[rev-vdW-DF2//r2SCAN+rVV10] amorphous Si3N4 with 4.3 NH2 and 4.3 NH per nm², reaction N-H* + SiH(NMe2)3 → N-SiH(NMe2)2* + HNMe2 (SiH(NMe2)3 = tris(dimethylamino)silane), 1.16 nm² cell (remark: r2SCAN+rVV10 missed its lab check on barriers; its edge-sharing tetrahedra may be unusually reactive; one patch of a glass that a learned potential made; the slab has a lower form): E_TS relative to the separated reactants = 0.50 eV
[r2SCAN+rVV10] bare W(110), reaction Hf(NMe2)4 → Hf(NMe2)3* + NMe2* (Hf(NMe2)4 = tetrakis(dimethylamido)hafnium) at a full inhibitor layer of benzenethiol (bound by PhSH → C6H5* + S* + ½ H2; 2.0 per nm²), 1.48 nm² cell (remark: not checked against measurements; the inhibitors move aside, over an unknown barrier): E_TS relative to the separated reactants = 0.26 eV, activation barrier from the adsorbed state = 1.27 eV, increase in TS energy caused by the inhibitor, relative to the uninhibited surface, each at its best site = 3.85 eV, reaction energy to the adsorbed products, relative to the separated reactants = -0.90 eV
[optB88-vdW//r2SCAN+rVV10] methylated amorphous SiO2 (a model of SiOCH), with 2.8 Si-CH3 and 1.4 OH per nm², reaction O-H* + RuO4 → O-RuO3(OH)*, 1.45 nm² cell (remark: r2SCAN+rVV10 missed its lab check on barriers; one patch of a glass that a learned potential made; the slab may have a lower form): E_TS relative to the separated reactants = 0.69 eV
[rev-vdW-DF2//r2SCAN+rVV10] a-Al₂O₃ (7.2 OH/nm²), reaction [C6H13S]* + Mo(CO)6 → [C6H13S]Mo(CO)5* + CO at a full inhibitor layer of hexanethiol (bound by HexSH + OH* → C6H13S* + H2O; 4.5 per nm²), less one molecule per cell,, supercell area of 1.11 nm² (remark: not checked against measurements; one patch of a glass that a learned potential made; the slab has a lower form): E_TS relative to the separated reactants = 2.06 eV, activation barrier from the adsorbed state = 2.53 eV, reaction energy to the adsorbed products, relative to the separated reactants = 1.16 eV, ΔE, separated reactants → separated products = 1.17 eV
[HSE06-D3(BJ)//r2SCAN+rVV10] a-HfO₂ (6.7 OH/nm²), reaction [C2H3O2]* + Ru(EtCp)2 → EtCp* + [C2H3O2]Ru(EtCp)* (Ru(EtCp)2 = bis(ethylcyclopentadienyl)ruthenium) at a full inhibitor layer of acetic acid (bound by AcOH + OH* → C2H3O2* + H2O; 6.7 per nm²), less one molecule per cell,, supercell area of 1.19 nm² (remark: not checked against measurements; from a constrained structure, not a true saddle; one patch of a glass that a learned potential made): E_TS relative to the separated reactants = 4.20 eV, activation barrier from the adsorbed state = 4.91 eV
[optB88-vdW//r2SCAN+rVV10] clean Ru(0001) surface, reaction HfCpCl3 → C5H4Cl3Hf* + H* (by C-H scission; HfCpCl3 = trichloro(cyclopentadienyl)hafnium) at a full inhibitor layer of butanethiol (bound by BuSH → C4H9S* + ½ H2; 5.7 per nm²), supercell area of 1.57 nm² (remark: not checked against measurements; from a constrained structure, not a true saddle; the inhibitors move aside, over an unknown barrier): E_TS relative to the separated reactants = 5.18 eV, activation barrier from the adsorbed state = 5.82 eV, increase in TS energy caused by the inhibitor, relative to the uninhibited surface, each at its best site = 6.91 eV
[rev-vdW-DF2//r2SCAN+rVV10] clean Cu(111) surface, reaction [C5H4N]* + Hf(NEtMe)4 → NEtMe* + [C5H4N]Hf(NEtMe)3* (Hf(NEtMe)4 = tetrakis(ethylmethylamido)hafnium) at a full inhibitor layer of pyridine (bound by pyridine → C5H4N* + ½ H2; 4.7 per nm²), supercell area of 1.48 nm² (remark: not checked against measurements; a surface atom is drawn up, over an unknown barrier; from a constrained structure, not a true saddle): E_TS relative to the separated reactants = 3.16 eV, activation barrier from the adsorbed state = 3.80 eV